DFT results

Zr₂Mn₃Si₄ (No. 64) by DFT (PBE) -> magnetic moment 0.27 μB per atom